Computed values

Q: What does r²SCAN give for an O atom (bonded to 4 In; 2.63 Å from the defect) at an O vacancy holding two H (charge +2; as one H on metal and a hydroxyl; the missing O was bonded to 3 In; nearest metals In at 1.9 Å, In at 2.2 Å, In at 2.7 Å, In at 3.1 Å and In at 3.3 Å) in amorphous InZnO_x (In/Zn = 5/1) (remark: such values missed their lab check; a learned potential made the glass)?
A: The C_Q (e²qQ/h) of ¹⁷O is 1.70 MHz and the quadrupolar asymmetry is 0.59.

Q: What does r²SCAN give for cleavage through a sheet of Bi on N sites in the (10-10) plane of AlN [P63mc] (wurtzite structure, 1.62 Bi per nm² or 1 per 4 primitive cells of the plane, neutral cell, cut between atomic planes 1.79 Å apart, with Al and N outermost on both sides)?
A: The rigid-body separation energy E_sep at a crack opening of 0.25 Å is 0.504 J/m², the rigid-body separation energy E_sep at a crack opening of 0.45 Å is 1.238 J/m², the rigid-body separation energy E_sep at a crack opening of 0.65 Å is 1.991 J/m², the rigid-body separation energy E_sep at a crack opening of 0.9 Å is 2.811 J/m², the rigid-body separation energy E_sep at a crack opening of 1.4 Å is 3.904 J/m² and the rigid-body separation energy E_sep at a crack opening of 2.2 Å is 4.609 J/m².

Task: estimate the HSE result for an N dangling bond (backed by two Si) with added F near the interface of Si3N4 on the polar faces of Al0.25Ga0.75N (d = 3.3 Å into a-Si3N4 from the metal-polar (0001) Al0.25Ga0.75N interface (#1)) (remark: one site in one model; a lower structure may be missing; the passivant doesn't stay bonded at the defect; the defect moves or rebonds away from this site; this method missed its lab check).
Answer: trap energy E_T − E_V for the -1/-2 transition, with respect to the Al0.25Ga0.75N valence band 1.92 eV

Task: estimate the r²SCAN result for the F-43m GaAs host with phosphorus incorporated at 3.12% of the arsenic lattice positions (6.9×10²⁰ cm⁻³) (periodic impurity array (q = 0), undoped r2SCAN latt. params., site sym. -43m) (remark: not checked against measurements).
Answer: average bond length around P 2.391 Å, P offset from the regular lattice position 0.00 Å and average nearest-neighbor distance of the replaced atom in the undoped crystal 2.454 Å

Q: What does RPBE give for an individual B atom on the (211) surface of Mo (remark: the same calculation in r2SCAN+rVV10 missed its lab check on barriers; the saddle lies beneath the surface)?
A: The activation energy for surface diffusion by hopping, second-lowest-barrier direction is 1.685 eV.

Task: estimate the ωB97M-V/SMD//B3LYP-D4 with no outer waters result for the uncharged aqueous species [Te(C6H4O2)(OH)2] (seesaw, singlet, ligand bound by 2 phenolic O; ligand, in any protonation state: catecholate).
Answer: E_HOMO -8.161 eV, ε_LUMO (orbital may be diffuse) 0.156 eV, Gibbs energy of solvation in a continuum solvent -84.1 kJ/mol and dipole magnitude 3.70 D

Task: estimate the BEEF-vdW on rescaled rev-vdW-DF2 geometries result for the Zr_Si defect 0.3 Å beneath the Ni/Si-terminated (111) surface of NiSi (lattice parameters b < a < c) (remark: the same calculation in rev-vdW-DF2 missed its lab check on pure metals).
Answer: substitution energy of Zr for Si relative to bulk Zr and bulk Si -0.49 eV and segregation energy relative to the equivalent site 4.9 Å below the surface (negative if this site is favored) -1.02 eV

Task: estimate the G0W0@ωB97X-D3(BJ)//ωB97X-D3(BJ) result for gaseous GeH3(tBu) (name: (tert-butyl)germane).
Answer: binding energy of occupied level 7 counted down from the HOMO, degenerate levels counted once 15.3 eV, binding energy of occupied level 8 counted down from the HOMO, degenerate levels counted once 17.4 eV and binding energy of occupied level 9 counted down from the HOMO, degenerate levels counted once 19.1 eV

Q: What does r²SCAN give for C on O's site next to a vacancy of O in HfO2 [Pca21] (charge -4, at a 3-fold site of O, C1 symmetry)?
A: The average distance between the defect C atom and 3 neighboring Hf atoms is 2.081 Å and the total spin moment m_spin is 0 Bohr magnetons.

Q: What does r2SCAN on HSE06 geometries give for the La-Si pair (La_{Zr}–Si_{Hf}) in hafnium zirconate [Pc] (polar orthorhombic phase, Hf and Zr in alternate (001) planes, charge 0, spin 1/2, about C1 symmetry, nucleus: Hf with 7 O at 2.09 to 2.32 Å, 3.44 Å from the atom with the most spin) (remark: a lower, rearranged state exists)?
A: The integrated spin magnetization in the atom's Voronoi volume is -0.003 electrons.

Task: estimate the HSE06 on r2SCAN+rVV10 geometries result for WS2 [P63/mmc] (2H polytype, in tension along [2-1-10], other stresses relaxed) (remark: the structure may change to another form before the highest stress; on a coarse k-mesh that may miss the band edges).
Answer: band-gap energy at the r2SCAN+rVV10 stress maximum 0.46 eV

Q: What does PBEsol ΔSCF on r2SCAN geometries give for the Hf-O pair (Hf_{Y}–O_{i}) in C-type yttrium sesquioxide (charge +1, on the Y site with 6 O at 2.25 to 2.33 Å, atom: O with 1 O at 1.49 Å, 1 Hf at 2.13 Å and 2 Y at 2.28 to 2.45 Å, part of the defect) (remark: such values missed their lab check)?
A: The E_B(O 1s) − E_B(O 1s, perfect crystal) is 3.08 eV.

Task: estimate the r²SCAN result for Ag substituting for Cu at the coincidence interface of Al-terminated θ-CuAl2(001) with TiN(001) (one solute atom per 0.72 nm², matched at 1:4 surface cells, rotated by 0°, TiN strained by 0.3% and 0.3%) (remark: this method missed its lab check; an idealized interface, with no sites tried inside the TiN).
Answer: Δ(2γ_int) per solute atom in the Rice-Wang model, solute on the TiN fracture surface (negative = embrittling) 2.06 eV and solute-induced change in the work of separation per unit area, with the solute left on the TiN fracture surface 0.46 J/m²

Q: What does LAK on r2SCAN geometries give for an In atom (neighbours O at 2.09, 2.19, 2.21, 2.22 and 2.29 Å; H at 1.87 Å; nearest metal In at 3.02 Å; 1.87 Å from the defect) at an O vacancy with one H 2.6 Å away (charge -1; as H on metal; the missing O was bonded to 4 In; the metals nearest to the vacant site are In at 1.8 Å, In at 2.1 Å, In at 2.3 Å, In at 3.0 Å and In at 3.9 Å) in In2O3 (amorphous) (remark: such values missed their lab check, which had only other elements; a learned potential made the glass; it may ionize in a larger cell; metals trap two of the electrons, and in HSE06 such forms are almost never as stable as charge +1)?
A: The ¹¹⁵In quadrupolar coupling constant C_Q is 231 MHz and the quadrupolar asymmetry is 0.14.

Task: estimate the r2SCAN+rVV10 result for one Y atom on free-standing monolayer InSe with one Se vacancy in the upper face (where it lands from above).
Answer: net Bader charge of Y 1.54 e, Hirshfeld spin moment of Y 0.42 Bohr magnetons, total magnetisation 1 Bohr magnetons, r_min(Y–Se) 2.80 Å and r_min(Y–In) 2.98 Å

Q: What does r²SCAN give for an In atom (bonded to 5 O; 2.59 Å from the defect) at interstitial H (charge +1; as a hydroxyl; nearest metals Zn at 2.3 Å, In at 2.6 Å, In at 2.7 Å, In at 2.7 Å and In at 2.8 Å) in amorphous InZnO_x (In/Zn = 2/1) (remark: such values missed their lab check, which had only other elements; a learned potential made the glass; the structure isn't a minimum in HSE06)?
A: The ¹¹⁵In quadrupolar coupling constant C_Q is 130 MHz and the quadrupolar asymmetry is 0.75.

Task: estimate the DD-RSH-CAM result for a Mg dopant on a Ga site in GaAlSb2 [P-4m2] (ordered phase of the alloy) (remark: this method missed its lab check).
Answer: maximum stable charge state 0.00 e and lowest stable net charge -1 e

Q: What does ωB97M-V/SMD//B3LYP-D4 with no outer waters give for the conversion of [Ge(OH)4] to [Ge(C6H5O)(OH)3(H2O)] by uptake of one C6H6O molecule in water (ligand, in any protonation state: phenolate) (remark: not checked against measurements, and ωB97M-V/SMD's mean absolute error on binding constants is 9.3 log units)?
A: The log K_eq at 25 °C is -6.7 and the standard reaction Gibbs energy at 25 °C is 38.3 kJ/mol.

Task: estimate the harmonic transition-state theory on optB88-vdW//rev-vdW-DF2 result for the reaction IrCl(CO)3* → Ir(CO)3* + Cl* on Si-terminated IrSi(011) (axes b < a < c) precovered with 7.6 I per nm² (1.57 nm² cell) (remark: the same calculation in rev-vdW-DF2 missed its lab check on clean surfaces' barriers; the saddle has no imaginary mode on a rigid slab; the layer rearranges into a higher form than its reference, and a lower one may exist; may be too fast, as any rise to the separated fragments isn't counted).
Answer: log10 of the forward rate constant in s⁻¹ at 200 °C -17.1, log10 of the forward rate constant in s⁻¹ at 300 °C -12.3, log10 of the forward rate constant in s⁻¹ at 400 °C -8.9 and log10 of the reactive sticking coefficient at 300 °C, neglecting site blocking by the layer -23.3

Task: estimate the r2SCAN+rVV10//rev-vdW-DF2 result for adsorbed NO on Hf/N-terminated HfN(100) (remark: the same calculation in rev-vdW-DF2 missed its lab check on binding energies).
Answer: Gibbs free energy change on adsorption (harmonic) at 200 °C and 10 Pa -2.08 eV, Gibbs free energy change on adsorption (harmonic) at 300 °C and 10 Pa -1.83 eV and Gibbs free energy change on adsorption (harmonic) at 400 °C and 10 Pa -1.57 eV

Q: What does RPBE ΔSCF on r2SCAN+rVV10 geometries give for a Si atom (in C4H12NSi; bonded to 2 H and N, and to N of the surface) of the adsorbed product of the step SiH2(NEt2)2 → SiH2(NEt2)* + NEt2* on bare TiN(100) (coverage 0.86 per nm²) (remark: its lab check passed, but had no case like this; the program warned about the relaxation's electronic state; the product may have lower forms; the hole is probably overscreened in this small cell)?
A: The Si 2p3/2 core-level binding energy (CLBE, Fermi-level reference, aligned to one measured peak) is 101.92 eV.

Task: estimate the PBEsol at r2SCAN's lattice result for Si on Al's site next to Si on Al's site in theta-Al2O3 [C2/m] (charge 0, Cs symmetry, atom: the other of the defect's two Si, with 4 O and 1 Si as neighbours).
Answer: largest wavenumber from the one-atom partial Hessian (rest of the lattice frozen) 543 1/cm

Task: estimate the r2SCAN ΔSCF on r2SCAN+rVV10 geometries result for a Hf atom (in C9H24HfN3; bonded to 3 N, and to 2 O of the surface) of the adsorbed product of the step O-H* + Hf(NEtMe)4 → O-Hf(NEtMe)3* + HNEtMe on hydroxylated wurtzite-phase ZnO(10-10) carrying 3.0 terminal and 3.0 bridging OH with 3.0 co-adsorbed H2O per nm² (adsorbed at a surface density of 0.75 × 10¹⁴ per cm²) (remark: its lab check passed, but had no case like this; its calibration, in a metal, may not carry over; the product may have lower forms; less sure for a transition metal in a compound).
Answer: BE(Hf 4f7/2) relative to E_vac of the surface prior to adsorption (single-line experimental calibration) 19.89 eV

Q: What does HSE06 ΔSCF on r2SCAN+rVV10 geometries give for a surface Si atom (bonded to 3 N, and to F of the adsorbate; 0.4 Å below the adsorbate-free surface's top heavy atom) beside intact adsorbed hexafluorobutadiene on bare (0001)-oriented β-Si3N4 surface (adsorbed at a surface density of 0.67 × 10¹⁴ per cm²) (remark: its lab check passed, but had no case like this; the surface is metastable, as it has a lower form; at best metastable, as a reacted form is lower)?
A: The BE(Si 2p3/2) relative to E_vac of the surface prior to adsorption (single-line experimental calibration) is 109.03 eV and the XPS chemical shift of Si 2p3/2 from the substrate component is 2.22 eV.

Task: estimate the r²SCAN result for an O atom (bonded to 1 In and 3 Zn; 2.40 Å from the defect) at an O vacancy with one H 2.4 Å away (charge -1; as H on metal; the missing O was bonded to 1 In and 2 Zn; the metals nearest to the vacant site are Zn at 1.5 Å, Zn at 1.6 Å, In at 2.4 Å, Zn at 2.8 Å and Zn at 2.9 Å) in non-crystalline In–Ga–Zn oxide with [In]:[Ga]:[Zn] = 5:1:6 (remark: such values missed their lab check; a learned potential made the glass; it may ionize in a larger cell; metals trap two of the electrons, and in HSE06 such forms are almost never as stable as charge +1).
Answer: C_Q (e²qQ/h) of ¹⁷O -1.92 MHz and quadrupolar asymmetry 0.66

Q: What does RPBE give for Be dopant at the coincident-lattice interphase boundary between Cu(111) and body-centred cubic Ta(110) (area per solute 0.78 nm², surface cell ratio 14:10, relative rotation 10.2°, residual Ta strain 3.1% / -2.7%) (remark: the same calculation in r2SCAN missed its lab check; an idealized interface, with no sites tried inside the Ta; the conductor would break within itself first)?
A: The solute-induced change in the work of separation per solute atom in the Rice-Wang model, solute on the Ta side after fracture (negative = embrittling) is 0.78 eV.

Task: estimate the PBE0-D3(BJ)/SMD//B3LYP-D4 result for the aqueous reaction CH3C(O)OOH + [SiF3(SiH2BH3)]⁻ → CH3COOH + [SiF3(OSiH2BH3)]⁻ (undissociated molecules at 1 mol/L in pure water, no explicit solvent) (remark: checked against only a few measurements).
Answer: Gibbs free energy of reaction at 25 °C -502.2 kJ/mol

Task: estimate the RPBE on rescaled r2SCAN geometries result for an interstitial F atom in vanadium metal [Im-3m] (p(F2) = 1 bar, compound formation neglected) (remark: not checked against measurements; run without spin, though r2SCAN would give the crystal moments; beyond the dilute limit, so only a formal value).
Answer: log10 of the equilibrium concentration of dissolved F in atoms per host atom at 100 °C 17.2, log10 of the equilibrium concentration of dissolved F in atoms per host atom at 400 °C 7.8 and log10 of the equilibrium concentration of dissolved F in atoms per host atom at 800 °C 3.5

Q: What does HSE06//r2SCAN+rVV10 give for GaN(10-10), with one NH2 on each top Ga and one H on each top N, after replacing 6.1 NH2 per nm² by Br (0.99 nm² cell)?
A: The shift of the vacuum level from the unmodified surface, relative to the potential deep in the slab is 2.18 eV.

Q: What does r2SCAN+rVV10 give for the band of the antisymmetric N-C stretch of CH3 bonded to N (mixed with the rock of CH3 bonded to N; 2 modes per cell) at the reacting site after the step Si-H* + Hf(NMe2)4 → Si-Hf(NMe2)3* + HNMe2 on hydrogen-terminated Si-face 4H-SiC(0001) surface (one H on each surface Si) (cell area 1.0 nm²) (remark: not checked against measurements; the product may have lower forms)?
A: The I_IR per cell (E ⊥ surface) is 0.0 km/mol.

Q: What does PBEsol at r2SCAN's lattice give for the Ga-P pair (Ga_{Si}–P_{Ge}) in zincblende SiGe [F-43m] (an ordered alloy, charge 0, C3v symmetry, local vibrational mode: the 2nd highest of 4, mainly a stretch of Ga-P, in a phonon gap) (remark: its lab check passed, but had no case like this)?
A: The harmonic vibrational frequency (64-site supercell, single k-point) is 290 1/cm.

Task: estimate the r2SCAN + T-matrix and Boltzmann transport result for Ba on C's site in C [Fd-3m] (charge -2, no free-carrier scattering, 1e20 defects/cm³, 300 K, relaxation-time approximation) (remark: this method missed its lab check on dopants that give free carriers).
Answer: frequency below which phonons carry 50% of the heat 11 THz and phonon MFP at 50% thermal conductivity accumulation 140 nm